Calculated properties

strained W–4Os (glide component −1%, normal component +1%) was studied in VASP (PBE) with frozen cores (remark: counted from the easy core), where its energy of the hard core equals 141 meV per b. Within PBE in a virtual crystal, W deformed by −0.6% (glide) and +1% (normal) (remark: counted from the easy core) is found to have an energy of the hard core of 133 meV per b.